Simulation summary

Crystal & Space group & System & Functional & Remark & Result \\
\hline
amorphous Ga-Zn mixed oxide with a molar Ga-to-Zn ratio of 1:5 & - & O atom (bonded to 4 Zn; 3.24 Å from the defect) (the lower in shift of 2 such) at an O vacancy (charge 0; the missing O was bonded to 4 Zn; nearest metals Zn at 1.5 Å, Zn at 1.5 Å, Zn at 1.9 Å, Zn at 2.4 Å and Zn at 3.4 Å) & r²SCAN & not checked against measurements; a learned potential made the glass; with the core hole its sign may differ & O 1s binding energy shift in the initial-state approximation, relative to the O mean in the pristine film -0.53 eV; initial-state O 1s core-level binding energy shift relative to the same atom in the defect-free structure -0.09 eV \\
GaAl7N8 & Cm & vanadium (V, which isn't a vacancy) on Al's site, an ordered alloy, on the 4b site with 4 N neighbours at a mean 1.89 Å & r²SCAN with HSE06 band edges & this method missed its lab check & q$_{max}$ (stable charge states) 2 e; lowest stable net charge -1 e \\
w-AlN(0001) parallel-plate capacitor (RhAl(110) plates, shorted, V = 0) & - & 8 cation planes thick, CsCl-type RhAl strained to fit the film, abrupt single-domain model, polarized from bottom to top, with one N vacancy in the outermost layer at the top interface, one per 83 Å², neutral cell & LDA on r²SCAN+rVV10 geometries & not checked against measurements; the electrode is strained by up to 6.4% & uncorrected E$_{vac}$ relative to N$_{2}$ at 0 K 3.55 eV \\
amorphous 10:1:1 indium-gallium-zinc oxide & - & O atom (neighbours Zn at 1.86 Å (which has 4 O), In at 2.08 Å (6 O), In at 2.14 Å (4 O); 2.7 Å from the defect) at an O vacancy (charge 0; the missing O was bonded to 2 In, 1 Ga and 1 Zn; nearest metals In at 1.4 Å, Ga at 1.7 Å, In at 2.5 Å, Zn at 2.6 Å and In at 3.5 Å) & r²SCAN & such values missed their lab check; a learned potential made the glass & NQCC C_Q for ¹⁷O 3.59 MHz; EFG asymmetry parameter η 0.74 \\
adsorbed CH$_{2}$C(CH)N → adsorbed CH$_{2}$CCH + adsorbed N on θ-CuAl$_{2}$(101) with Al/Cu termination & - & - & harmonic transition-state theory on RPBE//rev-vdW-DF2 & the surface itself rearranges & base-10 logarithm of the forward reaction rate constant in s⁻¹ at 200 °C 4.9; base-10 logarithm of the forward reaction rate constant in s⁻¹ at 300 °C 6.5; base-10 logarithm of the forward reaction rate constant in s⁻¹ at 400 °C 7.7; log₁₀(k_−1/s⁻¹), reverse step, per site with θ = 1 for each reacting adsorbate, T = 300 °C 4.9 \\
amorphous 2:1:1 indium-gallium-zinc oxide & - & Zn atom (bonded to 4 O at 1.87 to 2.07 Å), quenched sample no. 8, free of defects & r²SCAN & such values missed their lab check; a learned potential made the glass & nuclear quadrupole coupling constant C_Q of ⁶⁷Zn -30.2 MHz; EFG asymmetry parameter η 0.34 \\
fluorinated monoclinic ZrO2(-111), with 18.0 F per nm² & - & reaction Zr(OH)* + 3 F* → Zr vacancy + ZrF3(OH)(g) at a top Zr atom (originally bonded to 6 F; already out on the surface, 6.4 Å from its lattice site), in a rebuilt form of the surface, 1.33 nm² cell & RPBE//r²SCAN+rVV10 & not checked against measurements; includes a rearrangement of the surface; the surface has many rebuilt forms, and lower ones may exist; the surface is metastable, as it has a lower form & energy required for desorption of the etch product -0.90 eV \\
amorphous In-Zn mixed oxide with a molar In-to-Zn ratio of 1:3 & - & O atom (bonded to 2 In and 2 Zn; 3.15 Å from the defect) at an O vacancy (charge +2; the missing O was bonded to 1 In and 3 Zn; nearest metals Zn at 2.3 Å, Zn at 2.3 Å, Zn at 2.5 Å, In at 2.5 Å and Zn at 3.1 Å) & r²SCAN & such values missed their lab check; a learned potential made the glass; includes a lasting rearrangement of the glass & NQCC C_Q for ¹⁷O 1.63 MHz; EFG asymmetry parameter η 0.83 \\
CF-for-S substitution in a suspended 2H-WS$_{2}$ monolayer & - & - & HSE & a lower bound, as the guest's own compounds aren't counted; not checked against measurements & formation energy of the neutral defect under W-rich conditions, with C from graphite and F from F$_{2}$ gas -0.46 eV; formation energy of the neutral defect under S-rich conditions, with C from graphite and F from F$_{2}$ gas 0.91 eV \\
AlN & - & titanium–hydrogen defect pair (Ti$_{\mathrm{Al}}$–H$_{\mathrm{i}}$), charge -1, spin 1/2, about Cs symmetry, nucleus: Ti with 1 H at 1.73 Å and 4 N at 1.99 to 2.13 Å, part of the defect and with the most spin & r²SCAN on HSE06 geometries & transition-metal guests' couplings missed their lab check; much of the isotropic part may be the PAW potential's error; the orbital term is left out, and may be large; in a test radical the isotropic part was over 25% off the all-electron value & isotropic hyperfine parameter a for ⁴⁷Ti 19.9 MHz \\
reaction Si(CH$_{3}$)$_{2}$(N(C(CH$_{3}$)(NCH$_{3}$))(CH$_{3}$))* → Me-amd* + Si(CH$_{3}$)$_{2}$* on Co(0001) & - & Me-amd: N,N'-dimethylacetamidinate & r²SCAN+rVV10//rev-vdW-DF2 & the same calculation in rev-vdW-DF2 missed its lab check & activation energy from the adsorbed reactant 0.36 eV \\
Cl elimination from adsorbed CoCl$_{2}$ to adsorbed CoCl on Si-terminated CoSi$_{2}$(111) already carrying 9.0 Cl/nm² & - & 1.12 nm² of surface per periodic cell & r²SCAN+rVV10//rev-vdW-DF2 & the same calculation in rev-vdW-DF2 missed its lab check on clean surfaces' barriers; the saddle has no imaginary mode on a rigid slab; the surface itself rearranges; the layer rearranges into a higher form than its reference, and a lower one may exist; may include a further rebuilding of the surface; any barrier to entering the layer is left out; the saddle is mainly another motion than the bond's breaking & E$_{TS}$ − E(gas-phase reactant) 0.28 eV \\
amorphous HfO2 on amorphous In3GaZn2O8 & - & Hf atom (bonded to 5 O at 2.00 to 2.19 Å and 1 N at 2.17 Å; bonded to the added N; 1.5 Å into the amorphous HfO2 from the interface) at N on O's site with added H (charge 0; 0.9 Å into the amorphous In3GaZn2O8 from the interface) in a stack & HSE06 ΔSCF & atoms' shifts narrowly missed their lab check; one small model of the interface; the frozen core made Hf's shifts 21% too large in test molecules & Hf 4f core-level shift with respect to the mean binding energy in the interior of a-HfO$_{2}$ without the defect -0.34 eV \\
bimolecular gas-phase exchange SiF$_{3}$CH$_{2}$CH$_{3}$ + Zn(C$_{2}$H$_{5}$)$_{2}$ → SiF$_{2}$(CH$_{2}$CH$_{3}$)$_{2}$ + Zn(C$_{2}$H$_{5}$)F & - & - & ωB97X-D3(BJ) & - & newly formed Si–C bond distance in product 1 1.85 Å; Mayer bond order (MBO) of the newly formed Si–C bond in the first product 1.10; q$_{Hirshfeld}$(Si) in product 1 0.50 e; new Zn–F bond length in the second product 1.76 Å; Zn-F Mayer BO (bond formed, product 2) 0.79; Hirshfeld partial charge q(Zn) in the second product 0.56 e \\
amorphous In-Zn mixed oxide with a molar In-to-Zn ratio of 2:1 & - & O atom (bonded to 4 In; 3.13 Å from the defect) at an O vacancy holding two H (charge +2; as one H on metal and a hydroxyl; the missing O was bonded to 4 In; nearest metals In at 1.9 Å, In at 2.0 Å, In at 2.4 Å, In at 2.6 Å and In at 3.3 Å) & LAK on r²SCAN geometries & such values missed their lab check; a learned potential made the glass; includes a lasting rearrangement of the glass & NQCC C_Q for ¹⁷O 2.15 MHz \\
clean Ru(0001) & - & band of the Ru-C stretch of CH2 bonded to C and Ru (mixed with the skeletal bend at CH bonded to two C, Pt and Ru; one mode per cell) at the reacting site after the step Pt(MeCp)Me3 → C9H15Pt* + H* (Pt(MeCp)Me3 dissociates at a C-H bond of the ring's methyl), cell covering 1.0 square nanometres & GGA-PBEsol & not checked against measurements; the product may have lower forms & integrated IR absorption intensity per cell, polarised along the surface normal 19 km/mol \\
Al2O3 on GaN(0001) & - & O vacancy with added 2 H (charge +2; 0.9 Å into the amorphous Al2O3 from the interface at the Ga face (0001) of GaN; nearest its centre are H at 1.0 Å, H at 1.8 Å and Al at 1.8 Å) in a stack & PBEsol on HSE06 geometries & atoms' shifts narrowly missed their lab check; one small model of the interface; the glass has partly ordered & initial-state shift in the 2p binding energy of one aluminum atom caused by the defect centered 1.8 Å away 1.39 eV; initial-state shift in the 1s binding energy of one oxygen atom caused by the defect centered 1.9 Å away 2.91 eV; initial-state shift in the 2p binding energy of one aluminum atom caused by the defect centered 2.1 Å away 1.49 eV; initial-state shift in the 1s binding energy of one oxygen atom caused by the defect centered 2.1 Å away 1.34 eV; initial-state shift in the 2p binding energy of one gallium atom caused by the defect centered 2.2 Å away 1.01 eV; initial-state shift in the 1s binding energy of one oxygen atom caused by the defect centered 2.2 Å away 1.07 eV \\
ordered AlSb$_{0.75}$As$_{0.25}$ & No. 215 & chlorine at an interstitial site, ordered compound, μ$_{i}$ set to the pure elements & r²SCAN+rVV10 with HSE06 band edges & a lower state may be missing; not checked against measurements & defect formation energy at mid-gap 0.32 eV; stable charge state q at midgap E$_{F}$ -1 e \\
OsAl & Pm-3m & free-standing 3.15 nm thick (100) film, 21 atomic layers, both faces Al-terminated, 300 K, current along [010] & PBEsol + non-self-consistent spin-orbit coupling on rescaled r²SCAN geometries & not checked against measurements & ballistic conductance per width G/W at -0.2 eV relative to the Fermi level 48.0 G₀/nm; ballistic conductance per width G/W at -0.1 eV relative to the Fermi level 45.2 G₀/nm; ballistic conductance per width G/W at +0.1 eV relative to the Fermi level 39.4 G₀/nm; ballistic conductance per width G/W at +0.2 eV relative to the Fermi level 36.5 G₀/nm \\
W & Im-3m & Re on W's site at the 1/2⟨111⟩ edge dislocation, Burgers vector 1/2⟨111⟩, line along ⟨112⟩, glide plane (110), one defect per 7.7 Å of line & GGA-PBEsol & - & nearest-neighbor distance of Re at the dislocation core 2.48 Å; q_Löwdin(Re) at the dislocation core 0.18 e; lowest-energy site to core center distance 0.7 Å; Voronoi excess volume of its most favourable core site before segregation -2.8 % \\
bare α-quartz SiO2(0001), closed by siloxane bridges & - & surface O atom (bonded to Si, and to Hf of the adsorbate; 1.5 Å above the adsorbate-free surface's top heavy atom) beside the adsorbed product of the step Hf(NEtMe)4 → Hf(NEtMe)3* + NEtMe*, coverage 0.70 per nm² & r²SCAN on r²SCAN+rVV10 geometries & the product may have lower forms & ground-state Bader charge of O -1.43 e; Bader charge of O with the core hole (hole charge included) -0.83 e \\
layered hexagonal (held flat) Al0.67Sc0.33N with P on 2.08% of the anion sites & - & stress-free, one quasi-random Al32Sc16PN47 cell & r²SCAN+rVV10 & - & mean net Bader charge of Al 2.51 e; mean net Bader charge of Sc 1.88 e; mean net Bader charge of N -2.30 e; mean net Bader charge of P -2.18 e \\
GaAs & - & boron–oxygen defect pair (B$_{\mathrm{Ga}}$–O$_{\mathrm{As}}$), charge 0, spin 1/2, about C3v symmetry, nucleus: As with 4 Ga at 2.45 to 2.46 Å, 5.85 Å from the atom with the most spin, mean of 3 alike & DD-PBE0 on HSE06 geometries & this charge is never the stable one & arsenic-75 quadrupolar coupling constant C$_{Q}$ 4.52 MHz; net unpaired spin inside the atomic Voronoi polyhedron 0.021 electrons \\
one H trapped in an O vacancy in amorphous SnO$_{2}$ & - & mean over 8 sites with 3 Sn around the site, Fermi level at the conduction band minimum, against ½O2 and ½H2 & HSE & a learned potential made the glass; not checked against measurements; some of its traps are shallow in r2SCAN, and may ionise in a larger cell; at some sites another trap is over 1 eV lower & formation energy in charge state -1 4.57 eV \\